TaV2C2 in R-3m was studied in PBEsol, where its resistivity at 300 K equals 16.8 μΩ cm.